DFT results

crystal  space group  system  method  remark  result
BN  F-43m  C on B's site next to interstitial H, charge +1, spin 1/2, about C3v symmetry, nucleus: B with 4 N at 1.53 to 1.57 Å, 3.0 Å from the atom with the most spin, mean of 3 alike  DD-PBE0 on HSE06 geometries  -  isotropic ¹¹B hyperfine coupling constant -6.19 MHz; b(¹¹B) (A∥ = a + 2b) 1.14 MHz; ¹¹B nuclear quadrupole coupling eQV_zz/h -0.36 MHz; spin-up minus spin-down electron count in the atom's Voronoi cell -0.001 electrons
AlN (aluminum nitride)  -  pair made of Y substituting for Al and B substituting for Al (Y_{Al}–B_{Al}), charge -1, spin 1/2, about Cs symmetry, nucleus: B with 3 N at 1.52 to 1.59 Å and 2 Al at 2.38 to 2.39 Å, part of the defect and with the most spin  DD-PBE0 on HSE06 geometries  -  isotropic ¹¹B hyperfine coupling constant 81.7 MHz; b(¹¹B) (A∥ = a + 2b) 30.9 MHz; ¹¹B nuclear quadrupole coupling eQV_zz/h -0.39 MHz; spin-up minus spin-down electron count in the atom's Voronoi cell 0.430 electrons
MgO  Fm-3m  B on Mg's site next to a vacancy of Mg, charge 0, spin 1/2, about Cs symmetry, nucleus: B with 3 O at 1.39 to 1.45 Å and 2 Mg at 2.40 Å, part of the defect, 3.34 Å from the atom with the most spin  hybrid DFT (HSE06)  HSE06, which gave the structure, may spread the hole too far; in a test radical the isotropic part was over 25% off the all-electron value  isotropic ¹¹B hyperfine coupling constant -0.83 MHz; b(¹¹B) (A∥ = a + 2b) 0.56 MHz
3C-silicon carbide  F-43m, No. 216  pair made of B substituting for C and B substituting for C (B_{C}–B_{C}), 3C polytype, charge +1, spin 1/2, about Cs symmetry, nucleus: B with 4 Si at 1.94 to 2.14 Å, part of the defect and with the most spin, mean of 2 alike  DD-PBE0 on HSE06 geometries  probably depends on the cell's size  isotropic ¹¹B hyperfine coupling constant 7.83 MHz; b(¹¹B) (A∥ = a + 2b) 8.62 MHz; ¹¹B nuclear quadrupole coupling eQV_zz/h 2.79 MHz; spin-up minus spin-down electron count in the atom's Voronoi cell 0.109 electrons